Within r²SCAN+rVV10//rev-vdW-DF2, the elementary step MoO(C$_{6}$H$_{6}$)* + * → MoO* + C$_{6}$H$_{6}$* on Mo(321) (remark: the same calculation in rev-vdW-DF2 missed its lab check; no saddle was found on the path) is found to have an energy of the proposed path's top above the adsorbed reactant of 0.42 eV.